First-principles data

When WFe4Zn (space group F-43m) is calculated with r²SCAN, the μ0M is 1.21 T and the spin polarization P at the Fermi energy is 28 %.

When CaBiCrO5 (space group P21/c) is calculated with r2SCAN+U, the single-crystal elastic constant C44 is 31.4 GPa, the single-crystal elastic constant C55 is 45.1 GPa, the single-crystal elastic constant C66 is 17.2 GPa, the single-crystal elastic constant C15 is -2.4 GPa, the single-crystal elastic constant C25 is 1.7 GPa and the single-crystal elastic constant C35 is -10.9 GPa.

When V5Ga3 (space group I4/mcm) is calculated with r²SCAN, the formation enthalpy is -0.28 eV/atom.

When CsNa2TlI4 (space group P2/m) is calculated with r2SCAN+rVV10, the E above hull is 44 meV per atom, the cohesive energy Ec is 2.72 eV/atom, the mass density is 4.60 g/cm^3 and the formation energy E_f calculated with spin–orbit coupling (SOC) is -1.292 eV/atom.

When Y2ScPd9 (space group P4/mmm) is calculated with r²SCAN, the bulk resistivity times mean free path along the axis where the product is largest is 17.7 ×10⁻¹⁶ Ω m².

We ran r²SCAN on SrPd2SbAs (space group I4/mmm) and found that its DOS(EF) is 0.40 per eV per atom.

When SrCu2Zn9 (space group I41/amd) is calculated with r²SCAN, the reflectance dip wavelength is 620 nm and the minimum reflectance of the dip is 66 %.

We ran HSE06 on ferroelectric RDP (RbH2PO4) and found that its calculated minimum direct band gap is 7.16 eV and its calculated Eg (with SOC) is 7.16 eV.

When Mn2FeMoO6 (space group P1) is calculated with r2SCAN+U, the single-crystal elastic constant C24 is 7.9 GPa, the single-crystal elastic constant C25 is -8.5 GPa, the single-crystal elastic constant C26 is -10.2 GPa, the single-crystal elastic constant C34 is -0.6 GPa, the single-crystal elastic constant C35 is -15.0 GPa and the single-crystal elastic constant C36 is -9.3 GPa.

When La4Bi2O (space group I4/mmm) is calculated with r2SCAN+rVV10, the real permittivity ε′ at 633 nm is 4.9 and the ε2 at 633 nm is 9.7.

When LaAu4Sn6 (space group I-42m) is calculated with r²SCAN, the reflectivity (450 nm) is 65 %, the reflectivity (550 nm) is 65 %, the reflectivity (633 nm) is 66 % and the reflectivity (650 nm) is 66 %.

We ran r²SCAN on RaSi4O9 (space group P-6c2) and found that its in-plane (ab) hole effective mass is 7.1 mₑ and its mh* along c is 1.1 mₑ.

We ran r2SCAN+rVV10 on BN (space group P-6m2) and found that its ratio of bulk modulus to shear modulus is 1.44, its longitudinal speed of sound is 11.0 km s⁻¹, its transverse sound velocity is 6.58 km s⁻¹, its Debye-averaged speed of sound is 7.28 km s⁻¹, its Debye temp. is 1049 K and its minimum lattice thermal conductivity is 3.1 W/m-K. Experiment gives BN (zinc blende, F-43m) a longitudinal speed of sound of 16000 m/s (orientational average, inelastic X-ray scattering) and a transverse speed of sound of 11200 m/s (orientational average, inelastic X-ray scattering). Experiment gives BN (zincblende, F-43m) a Debye temperature of 1700 K.

When La3Mg2Ag3 (space group P63/mcm) is calculated with r²SCAN, the unscreened Drude ħω_p is 2.47 eV, the lowest principal unscreened plasma frequency is 2.13 eV, the position of the lowest plasmon resonance is 10.06 eV, the plasmonic quality factor −ε1/ε2 at 633 nm is 0.68, the solar absorptivity of the opaque material is 37 % and the daylight transmittance of a 10 nm film is 34 %.

We ran r²SCAN on Sr3Ca4Au4 (space group Immm) and found that its formation enthalpy is -0.64 eV/atom.

When Hf2ZrNiPd3As4 (space group Pm) is calculated with r²SCAN, the Ni quadrupolar coupling constant CQ (absolute value) is 4.06 MHz and the max. NQR freq. (Ni) is 2.08 MHz.